First-principles data

ZnMn2S4 [Fd-3m, #227], (100)-oriented surface, top layer Zn, then Mn2S2 and, on the other side, top layer Mn2S2, then 2 S by r2SCAN -> averaged surface energy E_surf 0.45 J/m^2, mean tensile surface stress averaged over in-plane directions 2.0 N/m
Zr2I3Br [Pmn2_1, #31] by r2SCAN+rVV10 -> calculated monolayer band gap 0.63 eV, calculated minimum direct band gap of the monolayer 0.72 eV, calculated monolayer bandgap with SOC 0.61 eV
CeHf3O8 [P1], Hf vacancy, site 1a at 0.48 0.51 0.95 by r2SCAN with HSE06 band edges -> donor level (1+/0) above E_v 1.37 eV, donor level (1+/0) below E_c 2.29 eV, acceptor level (0/1-) above E_v 1.54 eV, acceptor level (0/1-) below E_c 2.12 eV, double acceptor level (1-/2-) above E_v 1.60 eV, double acceptor level (1-/2-) below E_c 2.05 eV
LaEr3S6 [P2_1/m, #11], (001)-oriented surface, top layer S, then ErS, from the bulk band edges by HSE06 (remark: 4f levels left out) -> EA 3.82 eV
tungstenite (WS2) [P6_3/mmc, #194], Nb_W-V_W pair by HSE06 -> net spin moment at charge -1 0 μ_B, net spin moment at charge -2 1 μ_B
wolframite InTaO4 [P2/c, #13], Ta_i by r2SCAN with HSE06 band edges (remark: further charges may be stable) -> number of unpaired electrons in the +5 charge state 0.00, number of unpaired electrons in the +3 charge state 0.00, number of unpaired electrons in the +2 charge state 1, number of unpaired electrons in the +1 charge state 0.00, number of unpaired electrons in the 0 charge state 1
wurtzite AlN, migration of the carbon interstitial, 2- charge state by HSE06 (remark: In r2SCAN a form with the displaced host atom further from the guest, or the host further rearranged, lies up to 0.1 eV below the lowest compact form) -> migration barrier for 3D diffusion 1.90 eV
Bi4SnS7 [P-3m1], Bi vacancy, site 2d at 1/3 2/3 0.16 by HSE06 -> transition level (1+/3-) above E_v 0.52 eV, transition level (1+/3-) below E_c 0.56 eV